DFT results

* Cd4SnSe2Te3 in R3m: PET-OMAD-S (machine-learned potential) (remark: without LO-TO splitting) highest optical phonon frequency at Γ 146 cm^-1
* trigonal Sn6CO2 in P-31m: mBEEF density of states within about 0.2 eV of the Fermi energy 0.350 states/eV per atom
* Ga3Al3Sb2PAs3 in Cm, +1.5% uniaxial strain along [100]: SCAN m_h* (harmonic average over directions) 0.179 m_0
* tetragonal Hf2Sn in I4/mmm: DFT-PBEsol (remark: doubtful: the average over energy may be far from the value at the Fermi level itself, and can even change the other way) density of states within about 0.2 eV of the Fermi energy 0.507 states/eV per atom
* cubic Ba3SiO in Pm-3m: DFT-r2SCAN V/N 31 Å3/atom
* monoclinic FePSe in P2_1/c, +1.5% uniaxial strain along [001]: DFT-PBEsol (remark: doubtful: the gap is so narrow that the bands may be inverted) m_h* (harmonic average over directions) 0.928 m_0
* tetragonal Ag2AlBSe4 in I-4: WC calculated E_gap 1.1 eV
* YReNi4 in F-43m: DFT-PBEsol formation enthalpy 0.0 eV per atom
* cubic Mn4N in Pm-3m, +3% biaxial strain in the (110) plane: PBEsol+DMFT calculated E_gap 0.0 eV
* orthorhombic NbCo6Cu5 in Cmmm, on the lattice of NbCo6Al5: DFT-HSE06 density of states within about 0.4 eV of the Fermi energy 0.378 states/eV per atom, spin polarisation near the Fermi level -6.85 %, maximum spin magnetic moment on a single atom 2.129 Bohr magnetons
* cubic MgCo6GaC2 in Fm-3m, +1.5% uniaxial strain along [111]: DFT-PBEsol magnetic moment per atom 0.1 μB per atom
* cubic SiBr4 in I-43m, at 1 GPa: rev-vdW-DF2 m_h* (harmonic average over directions) 1.234 m_0